Computed values

Calculations on the dissociation of adsorbed H2 into 2 H adatoms on Mo(110) at an acetylacetonate coverage of 1.7 nm⁻² (1.75 nm² cell, acac: acetylacetonate) with rev-vdW-DF2 (remark: the search may have missed a lower arrangement of the layer) yield a transition-state H–H bond length for the bond being broken of 1.03 Å, an imaginary frequency of the transition state (magnitude, rigid slab) of 661 cm⁻¹, a q_Bader(ads) at the TS of -0.32 e and a ΔE_ZPE‡ for the forward reaction of -0.10 eV.
With rev-vdW-DF2, we obtain for the H2(a) → 2 H(a) step on a NiAl(100) slab with Al termination a transition-state H–H bond length for the bond being broken of 0.83 Å, an imaginary frequency of the transition state (magnitude, rigid slab) of 191 cm⁻¹, a q_Bader(ads) at the TS of -0.27 e and a ΔE_ZPE‡ for the forward reaction of 0.00 eV.